DFT results

## monoclinic (P21/c) HfO2 with La on 9.38% of the cation sites and V on 9.38% of the cation sites, stress-free, one quasi-random Hf26La3V3O64 cell
PBEsol results
remark: not checked against measurements
mean optical permittivity: 5.35

## (Al, V) co-doped monoclinic HfO2 (P21/c) with 9.38% Al and 9.38% V on the cation sites, unstressed, disorder represented by a single Hf26Al3V3O64 quasirandom cell
HSE06 results
remark: not checked against measurements
mean optical permittivity: 4.37

## polar orthorhombic ZrO2 (space group Pca2_1) with 6.25% of the cations replaced by Y and 3.12% of the anions replaced by H, unstressed, disorder represented by a single Zr30Y2O62H2 quasirandom cell
r²SCAN+rVV10 results
remark: not checked against measurements
mean optical permittivity: 5.01

## tetragonal (P42/nmc) HfO2 with Al on 3.12% of the cation sites and H on 1.56% of the anion sites, stress-free, one quasi-random Hf31AlO63H cell
LDA results
remark: not checked against measurements; the tetragonal cell is distorted, and is tetragonal only on average
mean optical permittivity: 5.10

## tetragonal (P42/nmc) Hf0.5Zr0.5O2 with Na on 6.25% of the cation sites and compensating vacancies on 4.69% of the O sites, stress-free, one quasi-random Hf15Zr15Na2O61 cell
LDA results
remark: not checked against measurements; the tetragonal cell is distorted, and is tetragonal only on average
mean optical permittivity: 5.17

## polar orthorhombic (Pca21) HfO2 with Si on 3.12% of the cation sites and Ce on 3.12% of the cation sites, stress-free, one quasi-random Hf30SiCeO64 cell
HSE06 results
remark: not checked against measurements
mean optical permittivity: 4.42

## (Si, Sn)-codoped t-ZrO2 (P42/nmc) with dopants on 3.12% and 3.12% of cation sites, respectively, unstressed, disorder represented by a single Zr30SiSnO64 quasirandom cell
HSE06 results
remark: not checked against measurements
mean optical permittivity: 4.66

## monoclinic (P21/c) Hf0.5Zr0.5O2 with Al on 12.5% of the cation sites and Mo on 6.25% of the cation sites, stress-free, one quasi-random Hf13Zr13Al4Mo2O64 cell
HSE06 results
remark: not checked against measurements
mean optical permittivity: 4.40